Computed values

Formula & System & Theory & Remark & Result \\
\hline
clean Cu(100) & C atom (bonded to 3 H and Si; one of 3 alike) of intact adsorbed SiMe3Cl, coverage = 0.99/nm2 & r2SCAN ΔSCF on r2SCAN+rVV10 geometries & not checked against measurements; the hole is probably overscreened in this small cell & vacuum-referenced C 1s binding-energy shift (work function of the adsorbate-free surface added) vs. C bonded to 3 H and Si in gas-phase trimethylsilyl chloride -0.98 eV; final-state (screening) part of the C 1s shift (relative to C bonded to 3 H and Si in gaseous SiMe3Cl, after adding the adsorbate-free surface's work function) -1.86 eV \\
α-cristobalite SiO2(101) with 4.9 single silanols per nm² & C atom (in C8H23OSb2Si2; bonded to 3 H and Si; one of 6 alike) of the adsorbed product of the step O-Sb(OEt)2* + Sb(SiMe3)3 → O-Sb(OEt)(Sb(SiMe3)2)* + SiMe3(OEt) (earlier: Sb(OEt)3 binds at O-H and loses OEt as EtOH), coverage 0.61 per nm² & r2SCAN ΔSCF on r2SCAN+rVV10 geometries & not checked against measurements; the product may have lower forms; less sure, as electrons probably drifted into a level that the hole pulls down & core-level C 1s binding-energy shift (relative to C bonded to 3 H and Si in gaseous Sb(SiMe3)3) 0.30 eV; final-state (screening) part of the C 1s shift (relative to C bonded to 3 H and Si in gaseous Sb(SiMe3)3) -0.44 eV \\
pristine monoclinic HfO2(-111) & C atom (in C9H17N2Zr; bonded to H, 2 C and Zr; one of 5 alike) of the adsorbed product of the step ZrCp(NMe2)3 → Zr(C5H5)(NMe2)2* + NMe2*, coverage = 0.76/nm2 & HSE06 ΔSCF on r2SCAN+rVV10 geometries & not checked against measurements; the product may have lower forms & C 1s BE shift referenced to C bonded to H, 2 C and Zr in gas-phase ZrCp(NMe2)3 0.37 eV \\